Simulation summary

monoclinic Cd$_2$Si$_2$Sb$_3$P (C2, no. 5) was studied in PET-MAD-S 1.6 (machine-learned potential), where its cell volume per atom equals 27.7 Å3/atom.

Within AM05, hexagonal CaYSe$_2$ (P6$_3$/mmc, no. 194) is found to have a calculated band gap of 0.00 eV.

RuCoO3 (R-3) was studied in HSE06 hybrid DFT, where its net spin moment equals 0.20 μ_B/atom.

Within optPBE-vdW, tetragonal TaMo$_8$ (I4/mmm, no. 139) ((100) biaxial strain, ε = +1%) is found to have a density of electronic states g(E) within roughly 0.2 eV on either side of the Fermi level of 0.585 states/eV per atom, an energy relative to the unstrained structure of 4.489 meV/atom and an average in-plane stress (σ$_{xx}$ + σ$_{yy}$)/2 (tensile > 0) of 4.638 GPa.

SnPb3O6 (R3) was studied in rev-vdW-DF2, where its formation energy from the elements equals -1.35 eV per atom.

ZrNiAl-type GdPdAl was studied in DFT (PBEsol), where its elastic tensor component C$_{13}$ equals 93.56 GPa, its elastic tensor component C$_{33}$ equals 131.6 GPa, its elastic tensor component C$_{44}$ equals 52.32 GPa, its maximum local spin moment equals 6.999 Bohr magnetons, its Poisson's ratio from the Hill-averaged bulk and shear moduli equals 0.349 and its polycrystalline longitudinal sound velocity equals 4.191 km s⁻¹.

Within r2SCAN meta-GGA, orthorhombic Be$_2$Zn$_2$STe$_3$ (Pmm2, no. 25) (at 2 GPa) is found to have an electron effective mass m* of 0.38 m_e.

UCoP2 (P4/nmm) (+3% uniaxial strain along [001]) was studied in PET-OMat-S (machine-learned potential), where its cell volume per atom equals 15.8 Å3/atom.

Within r2SCAN meta-GGA, Na2ZnGeTe4 (I-4) is found to have a cell volume per atom of 33.6 Å3/atom.

Within r2SCAN meta-GGA, orthorhombic Sr$_4$Ag$_3$Ga (Pmm2, no. 25) (with the lattice vectors of Sr$_4$Zn$_3$Ga) is found to have a mean NN distance of 2.977 angstrom and an average nearest-neighbor distance at the 2-coordinate Ag site of 2.704 angstrom.

Within HSE06+D3, CS2 (Pa-3) is found to have an a-axis length of 7.167 angstrom, a crystallographic density D$_x$ of 1.374 g/cm³, a mean NN distance of 1.542 angstrom, a min. S–1NN distance of 1.542 angstrom and a longest S bond length in the first coordination shell of 1.542 angstrom. Experiment gives CS2 (phase not stated) a density of 1.5539 g/cm³ (157.5 K).

Within r2SCAN+SOC, orthorhombic Cu$_2$CdSiS$_4$ (Ama2, no. 40) (remark: doubtful: it includes the strain energy of another functional's geometry) is found to have a total energy with respect to the I$\bar{4}$2m-ordered phase of 160.1 meV/atom.